Simulation summary

Formula, Symmetry, Functional, Result
Nd2Co4Sn2Ge3, Cmcm, DFT-PBE, length of lattice vector a 10.83 Å; b lattice parameter 6.596 Å; unit-cell parameter c 11.48 Å
ordered Ta0.25Nb0.75N, R-3m, DFT-PBEsol, length of lattice vector a 3.090 Å; unit-cell parameter c 30.48 Å; density ρ 10.19 g/cm3; mean nearest-neighbour distance 2.182 Å; shortest Ta nearest-neighbour distance 2.168 Å; longest Ta–neighbour distance in the first coordination sphere 2.168 Å